PBEsol on HSE06 geometries gives a Bi-on-La substitution (Bi_{La}) in hexagonal La₂O₃ (P3̄m1, #164) (charge +1, spin 1/2, about C3v symmetry) (remark: this charge is never the stable one) a total net spin on bismuth atoms of 0.17 electrons, a total net spin on lanthanum atoms of 0.02 electrons and a total net spin on oxygen atoms of 0.81 electrons.